Computed values

| compound | space group | case | theory | remark | result |
|---|---|---|---|---|---|
| Mn5Hg | Cmmm | - | MACE-MPA-0 (machine-learned potential) | without LO-TO splitting | highest zone-center phonon frequency 236 cm⁻¹ |
| Ir3Te2 | R32 | on the lattice of Pt3Te2 | SCAN | - | density of states within about 0.2 eV of the Fermi level 0.664 states/eV per atom |
| Au4InSb3 | Cmmm | (010) plane strained biaxially by -1.5% | MACE-MPA-0 (machine-learned potential) | - | energy relative to the unstrained cell 5.002 meV/atom; mean in-plane stress, positive in tension -2.354 GPa |
| AgCu | P4/mmm | - | r2SCAN | doubtful | mean Fermi velocity 12.45 10⁵ m/s |